* diamond-cubic Ge (Fd-3m), interstitial vanadium (V, which isn't a vacancy), at the measured lattice, charge +1, spin 2, about Td symmetry, nucleus: Ge with 4 Ge at 2.45 Å, 4.71 Å from the atom with the most spin, mean of 12 alike: r2SCAN on HSE06 geometries (remark: a mean over unlike nuclei or directions) Voronoi spin population of the atom 0.004 electrons
* A-type La2O3, Si–N defect pair (Si_La–N_O), charge +3, spin 1/2, on the O site with 4 La at a mean 2.39 Å, about C1 symmetry, nucleus: La with 6 O at 2.30 to 2.71 Å and 1 N at 2.71 Å, 2.71 Å from the atom with the most spin: r2SCAN on HSE06 geometries Voronoi spin population of the atom 0.001 electrons
* beta-Ga2O3, Li–Fe defect pair (Li_Ga–Fe_Ga), charge +1, spin 3, on the Ga site with 4 O at a mean 1.84 Å and the Ga site with 6 O at a mean 2.00 Å, about C1 symmetry, nucleus: Ga with 4 O at 1.82 to 1.90 Å, 5.42 Å from the atom with the most spin: r2SCAN on HSE06 geometries Voronoi spin population of the atom -0.007 electrons
* Si, Se–As defect pair (Se_Si–As_Si), charge 0, spin 1/2, about C3v symmetry, nucleus: Si with 4 Si at 2.35 to 2.36 Å, 3.86 Å from the atom with the most spin, mean of 3 alike: r2SCAN on HSE06 geometries (remark: probably depends on the cell's size) Voronoi spin population of the atom 0.010 electrons